DFT results

Compound	Symmetry	System	Functional	Remark	Result
indium gallium oxide (amorphous, 1 In per 5 Ga)	-	Ga atom (neighbours O at 1.78, 1.84 and 1.87 Å; nearest metal In at 2.67 Å; 2.27 Å from the defect) at an O vacancy holding one H (charge 0; as H on metal; the missing O was bonded to 1 In and 2 Ga; nearest metals In at 1.9 Å, Ga at 2.0 Å, Ga at 2.3 Å, Ga at 3.2 Å and Ga at 3.6 Å)	LAK on r2SCAN geometries	a learned potential made the glass; this form is never the stable one in HSE06	s-like net spin within the atom's PAW radius 0.064 electrons; p spin population ρ_p inside the atom's PAW sphere 0.096 electrons; net spin of d character in the atom's projector augmented-wave sphere 0.012 electrons
4H-silicon carbide	-	Si-site Zn, Wyckoff 2b site, 4-fold coordinated by C, mean neighbour distance 1.89 Å	DD-RSH-CAM	-	nearest-neighbour distance d_NN of Zn (neighbour: C), charge -2 2.05 Å; Zn dopant offset from the lattice site at q = -2 0.01 Å
gaseous TiCl(OMe)2	-	name: chlorodimethoxotitanium	B2GP-PLYP-D3(BJ)//ωB97X-D3(BJ)	not checked against measurements; a ground state's spin is unsure	adiabatic EA 0.46 eV; vertical detachment energy (VDE) of the anion 0.94 eV
gaseous Hf(OC6H5)CpCl2	-	-	ωB97X-D3(BJ)	-	total dipole moment 4.39 D
amorphous multicomponent oxide with In, Ga and Zn cations in a mole ratio of 5:1:6	-	O atom (neighbours Zn at 1.92 Å (which has 5 O), In at 2.04 Å (6 O), In at 2.09 Å (6 O); 3.72 Å from the defect) at interstitial H (charge -1; as H on metal; nearest metals Zn at 1.7 Å, Zn at 1.8 Å, In at 2.6 Å, In at 2.9 Å and Ga at 3.0 Å)	DFT-r2SCAN	such values missed their lab check; a learned potential made the glass; usually not the lowest form at this charge	¹⁷O QCC (C_Q) 4.25 MHz; EFG tensor asymmetry 0.49
clean Si(100)-p(2×2) with buckled dimers	-	surface Si atom (bonded to 3 Si, and to N of the adsorbate; 0.4 Å below the adsorbate-free surface's top heavy atom; one of 2 alike) beside intact adsorbed N2O, adsorption density 0.85 nm⁻²	PBEsol ΔSCF on r2SCAN+rVV10 geometries	at best metastable, as a reacted form is lower	silicon 2p3/2 ionisation energy referred to the adsorbate-free surface's vacuum level after calibration against a single measured line 104.57 eV; Si 2p3/2 CLS relative to the substrate component 0.23 eV
non-crystalline Ta2O5 with 4.7 surface OH per nm²	-	reaction O-H* + AlEt3 → O-AlEt2* + C2H6 (first ligand exchange), in-plane supercell area 1.27 nm²	r2SCAN+rVV10	not checked against measurements; includes a rearrangement after desorption; one patch of a glass that a learned potential made	energy needed to release the adsorbed product into the gas phase -0.61 eV
cyclo[CH(O)CHCHCHCHCH]_ad + O_ad → cyclo[CCHCH(O)CHCHCH]_ad + OH_ad on the (0001) surface of Ru	-	-	rev-vdW-DF2	-	d_TS(C-H), breaking bond 1.56 Å; forming H-O bond distance at the TS 1.18 Å; ν_imag of the transition state (magnitude, slab frozen) 1295 1/cm; net charge on the adsorbate at the saddle point (Bader partitioning) -1.56 e; zero-point energy correction to the forward activation energy -0.17 eV
CH2NH(ads) → CH2N(ads) + H(ads) on NiSi(010) (Ni/Si termination, b < a < c)	-	-	harmonic transition-state theory on RPBE//rev-vdW-DF2	-	200 °C forward rate constant, log10(k/s⁻¹) -3.4; 300 °C forward rate constant, log10(k/s⁻¹) -0.5; 400 °C forward rate constant, log10(k/s⁻¹) 1.6; base-10 logarithm of the per-site reverse rate constant in s⁻¹ at 300 °C and unit coverages 3.3; log10 of the reaction probability per gas-surface collision at 300 °C -4.2
the gas-phase reaction SnH3(NEtMe) → SnH2(NEtMe) + H	-	-	a collision-limit estimate on CCSD(T)//PBE0-D3(BJ)	not checked against measurements	log10 k_∞ (s⁻¹), upper bound, 200 °C -16.6; log10 k_∞ (s⁻¹), upper bound, 300 °C -10.7; log10 k_∞ (s⁻¹), upper bound, 400 °C -6.6
hydrogenated amorphous silicon carbon nitride (SiCN:H) with 39 at.% H (model composition Si36N22C28H54)	-	reaction Si-N + H2 → Si-H + H-N of one molecule with one Si-N bond, N bound to 3 Si is displaced from Si with 1 N and 3 C ligands, at a single representative 1.77 Å bond forming Si–N–Si angles of 113° and 119°	r2SCAN+rVV10	this method missed its lab check on reaction energies; the glass is a bond-switching model	free energy change of the reaction at 25 °C with every gaseous species at 1 bar 1.78 eV; free energy change of the reaction at 400 °C with every gaseous species at 1 bar 2.25 eV; free energy change of the reaction at 900 °C with every gaseous species at 1 bar 2.88 eV
gas-phase elimination of atomic fluorine from PtF6⁺ yielding PtF5⁺	-	-	ωB97M-V//ωB97X-D3(BJ)	not checked against measurements; far from the other functionals	dissociation energy D_0 1.24 eV
amorphous multicomponent oxide with In, Ga and Zn cations in a mole ratio of 10:1:1	-	O atom (bonded to 3 In; 3.43 Å from the defect) at an O vacancy (charge 0; the missing O was bonded to 4 In; nearest metals In at 2.0 Å, In at 2.0 Å, In at 2.5 Å, In at 3.0 Å and Zn at 3.4 Å)	DFT-r2SCAN	such values missed their lab check; a learned potential made the glass; it may ionize in a larger cell	¹⁷O QCC (C_Q) 6.27 MHz; EFG tensor asymmetry 0.53
nickel monoaluminide (NiAl)	Pm-3m, cubic	vacancy-assisted Co migration, replacing aluminum, with an aluminum-site vacancy as its partner	optB86b-vdW on r2SCAN geometries	not checked against measurements	solute–vacancy binding energy (positive = attractive) 0.10 eV
the reaction SiOC(CH3)(CHC(CH3)(O))* → acac* + Si* on Si-terminated CoSi2(111)	-	acac: acetylacetonate	rev-vdW-DF2	this method missed its lab check	forward activation barrier from the adsorbed reactant 0.84 eV
hcp cobalt	P63/mmc, hexagonal	substitutional S impurity	RPBE	this method missed its lab check	Ω_rel 1.3 Å³; slope of the defect formation energy versus biaxial strain in the (001) plane (tensile positive) -37 meV/%; ∂E_form/∂ε for [100] uniaxial loading with free lateral relaxation, tensile strain positive -10 meV/%
a free-standing (-111) film of 5 cation layers cut from monoclinic (P21/c) HfO2	-	with 2 × (O replaced by 2 F) on each face per 44 Å² cell	r2SCAN+rVV10	not checked against measurements	effective coordination number (ECoN) of cation layer 1, counted from the surface (average of the two surfaces) 6.7; effective coordination number (ECoN) of cation layer 2, counted from the surface (average of the two surfaces) 6.7; effective coordination number (ECoN) of cation layer 3, counted from the surface (average of the two surfaces) 6.8
reaction Al(hfac)(CH3)* → Al(CH3)* + hfac* on Rh(211)	-	hfac: hexafluoroacetylacetonate	rev-vdW-DF2	this method missed its lab check	forward activation barrier from the adsorbed reactant 1.24 eV
gaseous Hf(vinyl)Cl3	-	name: trichloro(vinyl)hafnium	binary-encounter-Bethe (BEB) theory on Hartree-Fock orbitals with an ωB97M-V threshold	not checked against measurements; Hartree-Fock's electronic state may differ from DFT's	maximum of the total ionization cross section σ_ion(E) for electron collisions 17.0 Å²; electron impact energy at maximum σ_ion 72 eV
missing oxygen atom in amorphous In-Ga-Zn oxide with In, Ga and Zn in the atomic ratio 2:1:1	-	171-atom cell, configuration 4	DD-PBE0 + transition-state theory with r2SCAN prefactors	a learned potential made the glass; not checked against measurements; the highest saddle's energy is only estimated; corrected for the glass's own relaxation	activation energy for defect diffusion (charge +2, 100–400 °C) 1.07 eV; Arrhenius pre-exponential of the diffusivity as log10(D_0 in cm²/s), q = +2, T = 100–400 °C -1.9
clean (111) surface of iridium	-	N atom (bonded to O, and to 3 Ir of the surface) of intact adsorbed NO, adsorption density 0.98 nm⁻²	RPBE ΔSCF on r2SCAN+rVV10 geometries	-	N 1s core-level binding energy relative to E_F (calibrated against one experimental peak) 400.54 eV
amorphous Al2O3 surface carrying 7.2 × 10¹⁴ OH/cm²	-	band of the rock of CH3 bonded to Si (mixed with the antisymmetric Si-C stretch of CH3 bonded to Si; the lower in wavenumber of 2 such; 2 modes per cell) at the reacting site after the step O-H* + SiMe3(NMe2) → O-SiMe3* + HNMe2, 1.1 nm² per periodic cell	r2SCAN+rVV10	such values missed their lab check in r2SCAN+rVV10; one small patch, and a learned potential made the glass; the product may have lower forms	harmonic vibrational frequency of the band's lowest mode 748 1/cm; highest harmonic frequency in the band 760 1/cm; harmonic infrared absorption frequency for surface-normal polarisation 759 1/cm; ν̃_harm for in-plane polarised light 753 1/cm
amorphous multicomponent oxide with In, Ga and Zn cations in a mole ratio of 1:3:6	-	O atom (bonded to 1 Ga and 3 Zn; 3.54 Å from the defect) at an O vacancy holding two H (charge +2; as one H on metal and a hydroxyl; the missing O was bonded to 1 In, 1 Ga and 2 Zn; nearest metals Ga at 1.9 Å, Zn at 2.0 Å, Zn at 2.2 Å, In at 3.1 Å and Ga at 3.5 Å)	DFT-r2SCAN	such values missed their lab check; a learned potential made the glass	¹⁷O QCC (C_Q) 1.96 MHz; EFG tensor asymmetry 0.81
cation-deficient wurtzite Al0.75Sc0.25N with 4.17% of cation sites vacant to compensate Ti on 12.5% of cation sites	-	fully relaxed, single Al28Sc12Ti6N48 SQS	r2SCAN+rVV10	-	Al effective coordination number 4.0; mean bond length around Al 1.899 Å; Ti effective coordination number 4.0; mean bond length around Ti 1.953 Å; Sc effective coordination number 4.2; mean bond length around Sc 2.096 Å